DFT-r2SCAN predicts that vacancy-mediated migration of tungsten in ruthenium aluminide (space group Pm-3m, cubic) (substitutional on the Al site, paired with V_Al) (remark: not checked against measurements; activation energies built on it missed their lab check) has a migration barrier (in all three dimensions) of 4.81 eV and a top of the highest hop in which the guest moves (above the lowest guest-vacancy pair) of 4.81 eV.

DFT-r2SCAN predicts that an O atom (bonded to 3 In and 1 Zn; 2.90 Å from the defect) at an O vacancy holding two H (charge +2; as one H on metal and a hydroxyl; the missing O was bonded to 3 In and 1 Zn; nearest metals Zn at 1.9 Å, In at 2.2 Å, In at 2.2 Å, In at 2.7 Å and Zn at 3.3 Å) in amorphous ternary oxide containing indium and zinc in a mole ratio of 1 to 1 (remark: not checked against measurements; a learned potential made the glass; the structure isn't a minimum in HSE06; without the cell's charged background, about 0.2 eV higher per unit of positive charge; with the core hole its sign may differ) has an initial-state O 1s binding-energy shift (relative to its element's mean in the defect-free film) of 0.19 eV and an initial-state O 1s binding-energy shift (relative to the same atom without the defect) of -0.12 eV.

optB88-vdW//r²SCAN+rVV10 gives the reaction HfI4 → HfI3* + I* at a full inhibitor layer of butylphosphonic acid (bound by BuPO3H2 → PC4H10O3* + ½ H2; 5.4 per nm²), less one molecule per cell, on W (110), bare (1.48 nm² periodic slab model) (remark: not checked against measurements; the inhibitors move aside, over an unknown barrier; the reference layer relaxed to a lower form; the top may be a constrained point on the way into the layer) a transition-state energy (relative to the separated reactants) of 0.86 eV and a shift of the transition-state energy by the inhibitor (inhibited less uninhibited surface, each at its best site) of 5.33 eV.

HSE06 band edges on the r²SCAN+rVV10 line-up gives a wurtzite-phase AlN(0001) capacitor with SrO-terminated SrNbO3(001) top and bottom electrodes shorted together (ferroelectric thickness 8 cation layers, mismatch strain applied to the cubic perovskite SrNbO3, abrupt junctions, one domain) (remark: this method missed its lab check; the electrode is strained by up to 5.7%; an electrode reconstructed; sensitive to spin) an electron barrier (interface that the polarization points away from) of 3.98 eV, an electron barrier (interface that the polarization points toward) of 0.83 eV, a hole barrier (interface that the polarization points away from) of 1.59 eV and a hole barrier (interface that the polarization points toward) of 4.73 eV.

RPBE on rescaled rev-vdW-DF2 geometries gives substitutional Ge at a lattice site 2.2 Å below the stepped Rh(211) surface (remark: the same calculation in rev-vdW-DF2 missed its lab check on pure metals) a substitution energy (Ge taken from solid Ge, Rh returned to solid Rh) of -0.94 eV and a segregation energy (from the like site 4.5 Å deep, negative if this site is favored) of -0.39 eV.

a collision-limit estimate on PBE0-D3(BJ) gives the gas-phase reaction InCl2(NEt2) → InCl2 + NEt2 (remark: not checked against measurements) a log10 of an upper bound on the high-pressure rate constant in s⁻¹ (200 °C) of -4.4, a log10 of an upper bound on the high-pressure rate constant in s⁻¹ (300 °C) of -0.3 and a log10 of an upper bound on the high-pressure rate constant in s⁻¹ (400 °C) of 2.7.

HSE06-D3(BJ)//r²SCAN+rVV10 predicts that the etch step (*O)2SiF(OH) + HF(g) → (*O)SiF2(OH) + *OH (HF breaking the Si-O back bond) on OH-covered amorphous SiO2 (4.1 nm⁻²) (site with one Si atom initially bonded to one F (1.59 Å) and three O (1.59, 1.61, 1.63 Å), 1.45 nm² surface cell) (remark: not checked against measurements; one patch of a glass that a learned potential made; one site of one small amorphous model; the reference surface relaxed to a lower form; the surface is metastable, as it has a lower form) has an adsorption energy before reaction (negative if bound) of -0.66 eV, a reaction energy (from the separated reactants to the product) of -0.28 eV and a reaction energy (from the separated reactants to the product, at the best site found) of -0.62 eV.

rev-vdW-DF2 gives substrate-free 1L-TiS3 with one adsorbed O atom (remark: the same atoms are lower as another defect; not checked against measurements) a formation energy when neutral (from O2 gas) of -0.45 eV.

CCSD(T)//ωB97X-D3(BJ) predicts that the gas-phase dissociative ionization e⁻ + GaCl2(NMe2) → GaCl2 + NMe2⁺ + 2 e⁻ (remark: not checked against measurements; a ground state's spin is unsure; the ion is taken intact, though it has a lower isomer) has a thermochemical threshold energy at 0 K of 12.28 eV.

rev-vdW-DF2 predicts that substitutional Sn at the Ni site 3.3 Å below the Ni/Si-terminated NiSi(010) surface (lattice parameters b < a < c) (remark: metastable, as a structure with a displaced host atom lies over 1 eV lower) has a height of Sn above the clean surface's top atoms of -3.13 Å, a displacement of Sn from the lattice site of 0.20 Å, a distance from Sn to the nearest Si of 2.55 Å, a distance from Sn to the nearest Ni of 2.61 Å, a Bader charge of Sn of 0.30 e and a largest displacement of a host atom of 0.52 Å.

ωB97M-V/SMD//B3LYP-D4 predicts that the aqueous oxidation of the Si-C bond of Si(OH)3-CH3 (a cluster model of a low-k organosilicate) by H2O2 (3 further explicit waters, etchant at 1 mol/L, multistep oxidation) (remark: this method missed its lab check; probably too high, as this functional overestimates saddles with a long O-O bond) has a gas-phase electronic part of the Gibbs energy barrier at 25 °C of 53.1 kJ/mol, a continuum solvation part of the Gibbs energy barrier at 25 °C of 60.6 kJ/mol, a zero-point part of the Gibbs energy barrier at 25 °C of 6.8 kJ/mol, a thermal enthalpy part of the Gibbs energy barrier at 25 °C of -3.2 kJ/mol and an entropic (-TΔS) part of the Gibbs energy barrier at 25 °C of 57.1 kJ/mol.

HSE06-D3(BJ)//r²SCAN+rVV10 with a ωB97M-V cluster correction gives the reaction H2S(g) → SH* + H* (dissociative adsorption) at two bonded surface atoms (bare Si and bare Si) on otherwise H-covered Si(110) (1.25 nm² cell) (remark: r2SCAN+rVV10 missed its lab check on barriers) an activation barrier (from the adsorbed state) of 0.34 eV, a transition-state energy (relative to the separated reactants) of -0.54 eV and a reverse barrier of 2.26 eV.

r²SCAN+rVV10//rev-vdW-DF2 predicts that solid Ti(C5H5)2(CH3Se)2 (CH3Se has SMILES C[Se-]) (molecular crystal, P41212, Z = 4 (primitive cell)) (remark: the same calculation in rev-vdW-DF2 missed its lab check on differences between like compounds) has a static sublimation energy (no vibrations) of 127.4 kJ/mol and a sublimation enthalpy at 298 K of 122.9 kJ/mol.

HISS gives fluorine incorporated in place of oxygen in an amorphous oxide of In, Ga and Zn in the atomic ratio 1:1:4 (site: O, original coordination: 2 Ga (1.85, 1.85 Å) + 1 Zn (1.92 Å), Fermi level: CBM, reference states: ½F2 and ½O2) (remark: a learned potential made the glass; not checked against measurements; one site in one model) a formation energy (charge +1) of 0.09 eV.

rev-vdW-DF2 with HSE06 band edges gives C_i in indium(III) antimonide-I (μi = μi(pure element) for every species) (remark: an unsure finite-size correction; a lower state may be missing; not checked against measurements) a formation energy with Fermi level in mid gap of 4.55 eV and a most stable charge with Fermi level in mid gap of 1 e.

r²SCAN+rVV10 predicts that adsorbed CO2 on hydroxylated alpha-Al2O3(0001), 15.3 bridging OH/nm² (undissociated, 0.73 molecules/nm²) (remark: not checked against measurements) has an adsorption energy (negative if bound) of -0.41 eV.

rev-vdW-DF2 predicts that CH3Cl adsorbed on the Si-terminated NiSi2(111) surface (remark: this method missed its lab check on binding energies) has a harmonic free energy of adsorption at 10 Pa (200 °C) of 0.75 eV, a harmonic free energy of adsorption at 10 Pa (300 °C) of 0.94 eV and a harmonic free energy of adsorption at 10 Pa (400 °C) of 1.13 eV.

ωB97X-D3(BJ) predicts that gaseous 1-C4F8⁺ (doublet, cation of: octafluoro-1-butene) has a lowest Hirshfeld spin population on one C atom of 0.01 and a highest Hirshfeld spin population on one C atom of 0.39.

HSE06-D3(BJ)//r²SCAN+rVV10 predicts that the reaction SiH4(g) → SiH3* + H* (dissociative adsorption) at the two atoms of one dimer (bare Ge and bare Ge) on adsorbate-free Ge(001)-(2×1) strained biaxially by +1.5% in the surface plane (2.64 nm² simulation cell) (remark: not checked against measurements) has an adsorption energy before reaction (negative if bound) of -0.48 eV and a reaction energy (from the separated reactants to the product) of -1.60 eV.

CCSD(T)//ωB97X-D3(BJ) gives the gas-phase dissociative ionization e⁻ + TiCpF → TiF⁺ + Cp + 2 e⁻ (remark: not checked against measurements) a thermochemical threshold energy at 0 K of 11.62 eV.

scalar-relativistic r²SCAN gives an isolated pair of neutral Ga and Os atoms (lowest electronic state found, spin-unrestricted) a net number of unpaired spins (1.4 Å apart) of 3, a net number of unpaired spins (1.5 Å apart) of 3, a net number of unpaired spins (1.6 Å apart) of 3, a net number of unpaired spins (1.8 Å apart) of 3, a net number of unpaired spins (2 Å apart) of 3 and a net number of unpaired spins (2.2 Å apart) of 3.

r²SCAN+rVV10 predicts that polar orthorhombic (Pca21) HfO2 with Si on 3.12% of the cation sites and Sn on 3.12% of the cation sites (stress-free, one quasi-random Hf30SiSnO64 cell) has a mean static permittivity (at fixed strain) of 22.5, a static permittivity along the long axis a (at fixed strain) of 19.1, a static permittivity along b (at fixed strain) of 25.0 and a static permittivity along the polar axis c (at fixed strain) of 23.3.

r²SCAN+rVV10 gives Sn/1T-TiS2 monolayer with one upper-face S monovacancy (one Sn atom, no substrate) (adsorbed state for incidence from below) a Bader charge of Sn of 1.09 e, a shortest Sn-S distance of 2.57 Å and a shortest Sn-Ti distance of 3.16 Å.

HSE06 on r²SCAN geometries gives GaAs (F-43m) with Si replacing 3.12% of the Ga atoms (6.9×10²⁰ cm⁻³) (periodic charge-neutral doping, pristine r2SCAN lattice constants, SOC not included) (remark: not checked against measurements) a shift on doping of the lowest level into which the conduction band edge splits of -0.136 eV, a spectral weight of the lowest level into which the conduction band edge splits of 87 %, a shift on doping of the second-lowest level into which the conduction band edge splits of 0.235 eV and a spectral weight of the second-lowest level into which the conduction band edge splits of 11 %.

DFT-r2SCAN gives an O atom (bonded to 3 In and 1 Zn; 1.91 Å from the defect) at interstitial H (charge -1; as a hydroxyl; nearest metals In at 2.3 Å, In at 2.4 Å, In at 2.4 Å, In at 2.8 Å and In at 2.9 Å) in amorphous multicomponent oxide with In, Ga and Zn cations in a mole ratio of 3:1:2 (remark: such values missed their lab check; a learned potential made the glass; it may ionize in a larger cell; metals trap two of the electrons, and in HSE06 such forms are almost never as stable as charge +1) a quadrupole coupling C_Q of ¹⁷O of 2.99 MHz and a field-gradient asymmetry η of 0.71.

r²SCAN + transition-state theory with r²SCAN vibrations gives vanadium trialuminide (space group I4/mmm, tetragonal) (stoichiometric, D0_22 structure) (remark: this method missed its lab check on diffusion in compounds; uses lower magnetic states in which it wasn't relaxed; a lower path may exist) a Arrhenius activation energy at 300 °C of the net-transport (not tracer) diffusivity of V (along c) of 4.44 eV, a log10 of the net-transport (not tracer) diffusivity of V in cm²/s at 100 °C (along c) of -59.4, a log10 of the net-transport (not tracer) diffusivity of V in cm²/s at 300 °C (along c) of -38.5, a log10 of the net-transport (not tracer) diffusivity of V in cm²/s at 400 °C (along c) of -32.7, a prefactor of the net-transport (not tracer) diffusivity of V (along c) of 3 cm²/s and an activation volume of the net-transport (not tracer) diffusivity of V (along c) of 1.75 atomic volumes.

r²SCAN+rVV10 gives the reaction Si-O + HF → Si-F + H-O of one molecule with one Si-O bond in Hf2Si2O5N2 in non-crystalline form (at one 1.59 Å bond picked as typical, with the attacked Si bonded to 2 O and 2 N, and the leaving O to 1 Si and 1 Hf at an angle of 171° to the bond) (remark: a learned potential made the glass; other bonds change too) a zero-point correction to the energy of the molecule beside the bond before it reacts (relative to the free gas and the empty glass) of 0.07 eV.

DFT-PBEsol gives Ga4LuNi (space group Cmcm, orthorhombic) (at the r2SCAN equilibrium geometry, lattice constants ordered a < c < b) a ballistic conductance per area (across the (111) plane) of 0.536 ×10¹⁵ S/m².

ωB97X-D3(BJ) predicts that the product complex of the gas-phase ligand exchange Sn(CH3)4 + AlH3 → SnH(CH3)3 + AlH2(CH3) (singlet) has a Sn-C distance (bond that the reaction breaks) of 3.56 Å, a Sn-C Mayer bond order (bond that the reaction breaks) of 0.03, a Al-H distance (bond that the reaction breaks) of 1.87 Å, a Al-H Mayer bond order (bond that the reaction breaks) of 0.28, a Sn-H distance (bond that the reaction forms) of 1.76 Å and a Sn-H Mayer bond order (bond that the reaction forms) of 0.65.

CCSD(T)//ωB97X-D3(BJ) gives the gas-phase formation of MoH(O)2Cl and SiHCl3 from MoO2Cl2 and SiH2Cl2 via ligand exchange (remark: not checked against measurements; its basis overbinds saddles with such heavy atoms, so the barrier is probably too low) an activation enthalpy at 298 K (from separated reactants, singlet path) of 99.6 kJ/mol.

DD-PBE0 predicts that F interstitial in amorphous In-Ga-Zn-O (In:Ga:Zn = 2:3:1) (at a site where it rests at charge -1 as a fluoride ion, with F bonded to In at 2.21 Å, In at 2.23 Å, In at 2.44 Å, In at 2.46 Å, Fermi level at the conduction band minimum, against ½F2) (remark: a learned potential made the glass; not checked against measurements; one site in one model) has a formation energy (charge -1) of -3.37 eV.

DFT-HSE06 gives Zn_Si in β-silicon nitride (space group P6_3/m, hexagonal) (charge -1, spin 1/2, about Cs symmetry, nucleus: N with 3 Si at 1.73 to 1.77 Å, 2.85 Å from the atom with the most spin, mean of 2 alike) an isotropic ¹⁴N hyperfine coupling a of 4.99 MHz, an axial ¹⁴N hyperfine coupling b (A∥ = a + 2b) of 4.13 MHz, a quadrupole coupling eQVzz/h of ¹⁴N of -1.65 MHz, a field-gradient asymmetry η of 0.09, a net spin on the atom (in its Voronoi cell) of 0.070 electrons and a net s spin on the atom (in its PAW sphere) of 0.003 electrons.